gaseous CF4, name: carbon tetrafluoride / binary-encounter-Bethe (BEB) theory on Hartree-Fock orbitals with an ωB97M-V threshold (remark: its ionization threshold is unsure) / total electron ionization (EI) cross-section maximum: 5.37 Å²
SiO2(101) surface (α-cristobalite) bearing 4.9 OH/nm² as single silanols, reaction O-SiH(NMe2)2* → O-SiH(NMeCH2)* + HNMe2 (hydrogen transfer between ligands; following O-H* + SiH(NMe2)3 → O-SiH(NMe2)2* + HNMe2; the grafted Si is bonded to one O of the surface), surface supercell of 1.63 nm² / ωB97M-V//r2SCAN+rVV10 (remark: not checked against measurements; a lower path may exist; other bonds change too) / reverse activation energy from the adsorbed products: 1.25 eV
acid hydrolysis of the Si–O bond in the low-k organosilicate cluster model Si(OSiH3)2(CH3)-OSiH3 by aqueous H3O⁺, extra explicit waters: 3, etchant: 1 M, mechanism: associative / ωB97M-V/SMD//B3LYP-D4 (remark: this method missed its lab check; probably too high, as the hydronium must stay beside the bond) / Gibbs free energy barrier at 25 °C (largest rise from the reactants or any preceding minimum): 96.2 kJ/mol / lg(k/s⁻¹) per bond from Eyring theory at 25 °C and c(etchant) = 1 mol/L: -4.1 / log k_2 (Eyring, per bond, k_2 in M⁻¹ s⁻¹, 25 °C, infinite dilution): -4.1
W(CO)6/Ru(0001), clean surface, undissociated, 0.99 molecules/nm² / rev-vdW-DF2 (remark: at best metastable, as a reacted form is lower in r2SCAN+rVV10) / length of the shortest adsorbate-to-surface W-Ru bond: 2.72 Å
ZrO2:Er (6.25 cat%) in the monoclinic P21/c phase with compensating V_O on 1.56% of sites, film constrained in plane to the (111) net of the polar phase, biaxially strained by +2%, own lowest-energy orientation, alloy modeled by one Zr30Er2O63 SQS / r2SCAN+rVV10 (remark: not checked against measurements) / average clamped static dielectric constant: 20.7 / ε_⊥ at constant strain (long axis ≈55°, twofold axis ≈55° to the film normal, normal within the obtuse monoclinic angle): 21.3 / ε_∞ (mean): 4.94 / lowest principal static κ at fixed strain: 18.0 / intermediate principal low-frequency dielectric constant at constant strain, ionic plus electronic: 21.8 / largest principal static dielectric constant at fixed strain: 22.3
amorphous InGaZnO4 (a-InGaZnO4), Ga atom (bonded to 5 O; 3.66 Å from the defect) at interstitial H (charge +1; as a hydroxyl; nearest metals Ga at 2.3 Å, Zn at 2.6 Å, In at 2.8 Å, In at 2.9 Å and In at 3.0 Å) / r²SCAN (remark: not checked against measurements; a learned potential made the glass; includes a lasting rearrangement of the glass; without the cell's charged background, about 0.2 eV higher per unit of positive charge; with the core hole its sign may differ) / Ga 1s XPS binding energy shift (initial-state approximation) referenced to the mean of all Ga sites in the defect-free film: -0.08 eV / initial-state gallium 1s core-electron binding energy minus that of the same atom without the defect: -0.16 eV
wurtzite Al0.67Sc0.33N with La on 16.7% of the cation sites, (0001) film at +3% biaxial strain, one quasi-random Al24Sc16La8N48 cell / r²SCAN (remark: not checked against measurements) / √(C_33^D/ρ): 7.18 km s⁻¹
amorphous Si3N4 with 4.3 NH2 and 4.3 NH per 100 Å² of surface, reaction N-H* + RuCp2 → N-Ru(C5H5)* + CpH (RuCp2 = bis(cyclopentadienyl)ruthenium) at a full inhibitor layer of acetic acid (bound by AcOH + NH2* → C2H3O2* + NH3; 4.3 per nm²), in-plane cell area 1.16 nm², pressure of the gas 10 Pa / transition-state theory on ωB97M-V//r2SCAN+rVV10 (remark: not checked against measurements; its edge-sharing tetrahedra may be unusually reactive; one patch of a glass that a learned potential made; the slab has a lower form; with estimated vibrations) / Arrhenius activation energy E_a with the adsorbed state as initial state, T = 250 °C: 3.49 eV / log k (base 10, k in s⁻¹) for the surface reaction from the adsorbed state at 250 °C: -21.9 / log10(k_rev/s⁻¹) at 250 °C: 4.0 / activation energy from the local Arrhenius slope for gaseous product desorption at 250 °C: 1.22 eV / log10 k_des (k_des in s⁻¹) for the gaseous product at 250 °C: 6.6 / base-10 logarithm of the reactive sticking coefficient, 250 °C: -30.9